First-principles data

rev-vdW-DF2 predicts that N2 adsorbed on Ru(10-15) precovered with 8.9 NH per nm² (1.35 nm² cell) (remark: this method missed its lab check on clean surfaces) has an adsorption energy E_ads (negative = bound) of -0.19 eV and a ΔE_ads relative to the clean surface (positive = weaker adsorption) of 0.86 eV.
LAK on r2SCAN geometries predicts that a Ga atom (bonded to 4 O; 2.95 Å from the defect) at an O vacancy (charge +2; the missing O was bonded to 2 In, 1 Ga and 1 Zn; nearest metals Zn at 2.2 Å, In at 2.3 Å, In at 2.3 Å, Ga at 2.9 Å and Ga at 3.2 Å) in a-InGaZnO (In:Ga:Zn = 1:3:2) (remark: such values missed their lab check; a learned potential made the glass) has a nuclear quadrupole coupling constant C_Q of ⁷¹Ga of 43.3 MHz.
r2SCAN with a full core hole predicts that an O atom (of a hydroxyl; neighbours Ga at 1.89 Å (which has 5 O), Ga at 1.90 Å (5 O); H at 1.004 Å; 1.0 Å from the defect) at interstitial H (charge +1; as a hydroxyl; nearest metals Zn at 2.4 Å, Ga at 2.6 Å, Ga at 2.6 Å, Zn at 2.8 Å and Zn at 2.8 Å) in a-Ga-Zn-O (cation ratio Ga:Zn = 5:1) (1 eV broadening, energy scale calibrated to ZnO's measured peak) (remark: not checked against measurements; a learned potential made the glass) has an absolute height of the 1st of 3 peaks in the oxygen K-edge absorption spectrum of 0.94 Mb, a cross section at the 2nd of 3 maxima in the O K-edge NEXAFS of 1.28 Mb and an O K-edge XANES peak cross-section (peak 3 of 3) of 0.79 Mb.
rev-vdW-DF2 gives the reaction RhO(MeCp)* → Rh(MeCp)* + O* on Rh(100) a rhodium-oxygen distance in the activated complex (bond being broken) of 2.79 angstrom, a magnitude of the imaginary vibrational wavenumber at the saddle point, slab kept rigid of 53 1/cm, a Bader charge on the adsorbate in the transition state (net) of -0.91 e and a ZPE correction to Ea,fwd of -0.03 eV.
rev-vdW-DF2 predicts that an ordered monolayer of the carboxylic acid C7H6O2 (R-COOH → RCOO* + H*, R = phenyl, H* on a surface anion) on bare GeO2(110) in the rutile structure (remark: this kind of calculation missed its lab check; sensitive to the slab's thickness) has a grafting density giving the lowest per-molecule energy (of 2.8, 3.74 and 4.2) of 2.80 molecules/nm².
RPBE//rev-vdW-DF2 gives N2H4* → NH2NH* + H* on Mo(321) already carrying 3.0 × 10¹⁴ (CH3)3CN/cm² (1.67 nm² cell) (remark: not checked against measurements; the layer rearranges into a lower form than its reference; the layer has a lower arrangement that the search missed; the search may have missed a lower arrangement of the layer) a ΔE of reaction with adsorbates at infinite separation of -0.96 eV.
r2SCAN-D4//ωB97X-D3(BJ) gives the gas-phase dissociation Si(OMe)3(acac) → Si(OMe)2(acac) + OCH3 (acac: acetylacetonato) (remark: not checked against measurements) a BDE at 0 K of 2.77 eV.
LAK on r2SCAN geometries gives an In atom (neighbours O at 2.13, 2.17, 2.17, 2.18 and 2.26 Å; H at 2.13 Å; nearest metal In at 2.92 Å; 2.03 Å from the defect) at an O vacancy holding one H (charge 0; as H on metal; the missing O was bonded to 3 In; nearest metals In at 2.0 Å, In at 2.0 Å, In at 2.3 Å, Zn at 2.8 Å and Zn at 3.0 Å) in a-InGaZnO (In:Ga:Zn = 4:2:3) (remark: a learned potential made the glass; it may ionize in a larger cell; this form is never the stable one in HSE06) a site-projected s spin magnetisation (PAW sphere) of 0.003 electrons, an α minus β p-electron population in the atom's PAW sphere of 0.005 electrons and a spin-up minus spin-down d occupation in the atom's PAW sphere of 0.004 electrons.
rev-vdW-DF2 gives a cluster of 5 Bi atoms on adsorbate-free Ge(100) in the p(2×2) buckled-dimer reconstruction (lowest form found, unreacted with the surface) (remark: the same calculation in r2SCAN+rVV10 missed its lab check) an average energy per atom needed to remove all atoms of the cluster from the surface to vacuum as free atoms of 2.97 eV and an energy required to break up into separate 3- and 2-atom clusters on the surface of 0.03 eV.
r2SCAN-D4//ωB97X-D3(BJ) gives an intermediate of the gas-phase ligand exchange TaCp(CO)4 + AlCl3 → TaCl(CO)4 + AlCpCl2 (singlet, with both the old and the new bonds) (remark: not checked against measurements) a ΔH(298 K) relative to separated reactants of 6.1 kJ/mol.
HSE06 on r2SCAN geometries predicts that Sn_Si at the Si core of the Frank partial bounding an intrinsic stacking fault in hexagonal C1 Si1 [No. 186] (4H polytype, Burgers vector 1/4[0001], line along ⟨11-20⟩, fault plane (0001), lowest core structure found, one defect per 12.3 Å of line) (remark: the same calculation in r2SCAN missed its lab check in Si) has a defect–dislocation binding energy for q = 0, positive for attraction of 1.36 eV.
TASK predicts that V_Si near the polar-face nitrided SiO2–4H-SiC interface (1.3 Å into the 4H-SiC from interface 2, the C face, (000-1), of 4H-SiC against nitrided SiO2, at a site bonded to 2 C + 2 N) (remark: one site in one model; a metastable level in HSE06; the defect moves or rebonds away from this site; includes a wider rearrangement of the stack; not converged with the cell's size; the same calculation in HSE06 missed its lab check) has an ε(+2/+1) − E_VBM, 4H-SiC of 1.38 eV and an ε(+1/0) − E_VBM, 4H-SiC of 0.98 eV.
HSE gives a defect pair of a vacant O site and Ti replacing Mg in rock-salt MgO (charge -1, spin 3/2, about C4v symmetry, nucleus: Ti with 5 O at 2.23 to 2.36 Å, part of the defect and with the most spin) (remark: transition-metal guests' couplings missed their lab check; much of the isotropic part may be the PAW potential's error; the orbital term is left out, and may be large) a ⁴⁷Ti isotropic hyperfine coupling constant of 19.0 MHz.
r2SCAN+rVV10 predicts that the oxygen vacancy with added NH near the interface of amorphous Al2O3 on monolayer MoS2 (1.5 Å into the amorphous Al2O3 from interface 1) (remark: one site in one model; this method missed its lab check) has a length of the N-H bond, charge 0 of 1.017 angstrom, a harmonic N-H bond-stretching frequency, q = 0 of 3482 1/cm, an anharmonic N-H stretch wavenumber, charge state 0 of 3333 1/cm, a harmonic ν̃(N–D) for defect charge 0 of 2545 1/cm and an anharmonic stretch wavenumber of the N-D bond, charge 0 of 2465 1/cm.
HSE06-D3(BJ)//r2SCAN+rVV10 predicts that the reaction Y-O-H* + LaCp3 → Y-O-La(C5H5)2* + CpH (next cycle's ligand exchange; following O-H* + YCp3 → O-Y(C5H5)2* + CpH and then O-Y(C5H5)2* + H2O → O-Y(C5H5)(OH)* + CpH and then O-Y(C5H5)(OH)* + H2O → O-Y(OH)2* + CpH; the grafted Y is bonded to three O and one OH of the surface) on α-cristobalite SiO2(101) with 4.9 single silanols per nm² (1.63 nm² cell) (remark: not checked against measurements; a surface group had already gained or lost an atom, unlike in the equation; the starting fragment isn't quite the equation's) has an adsorption energy prior to reaction (negative values indicate binding) of -1.95 eV, an E(separated products) − E(separated reactants) of -0.25 eV, an energy of the separated products relative to the separated reactants for the best site identified of -0.89 eV, an E(adsorbed products before desorption) − E(separated reactants) of -0.94 eV and a ΔE for desorption of the volatile product of 0.69 eV.
G0W0@ωB97X-D3(BJ)//ωB97X-D3(BJ) gives gaseous N2H2 (name: diazene) an EB of occupied level 1 (numbered from the HOMO, degenerate levels grouped) of 10.3 eV, an EB of occupied level 2 (numbered from the HOMO, degenerate levels grouped) of 14.5 eV, an EB of occupied level 3 (numbered from the HOMO, degenerate levels grouped) of 15.9 eV and an EB of occupied level 4 (numbered from the HOMO, degenerate levels grouped) of 17.4 eV.
HSE gives a defect pair of a vacant Ga site and S replacing N in wurtzite GaN (charge 0, spin 1, about C1 symmetry, nucleus: Ga with 4 N at 1.92 to 1.95 Å, 1.94 Å from the atom with the most spin) (remark: the isotropic part lacks core polarization) an isotropic hf interaction constant a of ⁶⁹Ga of -48.0 MHz and a Ga-69 dipolar hyperfine constant A_dip (A∥ = A_iso + 2A_dip) of 1.60 MHz.
PBEsol ΔSCF on r2SCAN+rVV10 geometries gives a C atom (in a molecule with no bond to the surface; bonded to 2 O and C) of intact adsorbed EtCOOH on hydroxylated α-Al2O3(0001), with 15.3 bridging OH per nm² (coverage 0.73 per nm²) (remark: not checked against measurements; less sure, as electrons probably drifted into a level that the hole pulls down) a core-level shift of C 1s with respect to the C bonded to 2 O and C in gaseous propanoic acid of -1.56 eV.
HSE predicts that a defect pair of N replacing O and Al replacing In in bixbyite In2O3 [No. 206] (charge +2, spin 1/2, on the In site with 6 O at a mean 2.19 Å, about C1 symmetry, nucleus: In with 5 O at 2.16 to 2.19 Å and 1 N at 2.53 Å, 2.53 Å from the atom with the most spin) has a CQ(¹¹⁵In) of 157 MHz, an asymmetry parameter of the electric-field-gradient (EFG) tensor of 0.76, an atomic spin population (Voronoi partitioning) of -0.003 electrons, a l = 0 projected spin population in the atom's PAW sphere of -0.003 electrons and a net p-electron spin within the atom's projector augmented-wave sphere of -0.002 electrons.
HSE predicts that Ni replacing B in cubic B1 N1 [No. 216] (net spin 2 μB at charge +1 and 3 μB at charge 0) (remark: such values missed their lab check) has a luminescence band width at 0 K for capture of an electron by the defect with charge +1 of 0.49 eV.
r2SCAN on HSE06 geometries gives Sc replacing Hf in ferroelectric orthorhombic HfO2 (charge 0, spin 1/2, about C1 symmetry, nucleus: O with 1 Sc at 2.16 Å and 2 Hf at 2.24 to 2.25 Å, with the most spin) (remark: a lower, rearranged state exists; the electron may be partly the host's own; in a test radical the isotropic part was over 25% off the all-electron value) a Fermi contact hyperfine coupling a_iso of ¹⁷O of -87.3 MHz and an anisotropic ¹⁷O hyperfine coupling constant b (A∥ = a + 2b) of -108 MHz.
transition-state theory with Eckart tunneling on PBE0-D3(BJ)//ωB97X-D3(BJ) predicts that SiCl(CH3)3 + HBr → SiBr(CH3)3 + HCl (gas-phase protonolysis) (remark: the same calculation in ωB97M-V missed its lab check on rates) has a log₁₀[k∞(100 °C)/(cm³ molec⁻¹ s⁻¹)] of -31.8, a log₁₀[k∞(200 °C)/(cm³ molec⁻¹ s⁻¹)] of -27.8, a log₁₀[k∞(300 °C)/(cm³ molec⁻¹ s⁻¹)] of -25.2 and a log₁₀[k∞(400 °C)/(cm³ molec⁻¹ s⁻¹)] of -23.3.
HSE06 ΔSCF on r2SCAN geometries gives a defect pair of Li replacing Al and C replacing N in w-AlN (charge -1, atom: C with 3 Al at 1.93 Å and 1 Li at 2.49 Å, part of the defect) (remark: such values missed their lab check) a C 1s binding energy minus that of carbon substituting for nitrogen in charge state -1 of 2.85 eV.
HSE gives oxygen interstitial near the heterointerface of an amorphous SiO2 film on amorphous InGaZnO4 (5.7 Å into the amorphous InGaZnO4 from interface 1, bonded to 1 In + 1 O + 1 Zn at charge +2, bonded to 2 Ga + 1 In + 1 Zn at charge -2) (remark: one site in one model; a metastable level; the glass itself may hold the carrier; the defect moves or rebonds away from this site; this method missed its lab check) a trap energy ET − EV for the 0/-1 transition, with respect to the a-InGaZnO4 valence band of 2.44 eV, a depth of the (0/-1) defect level below the conduction band edge of amorphous InGaZnO4 of 0.19 eV, a trap energy ET − EV for the 0/-1 transition, with respect to the a-SiO2 valence band of 3.62 eV and a depth of the (0/-1) defect level below the conduction band edge of amorphous SiO2 of 3.85 eV.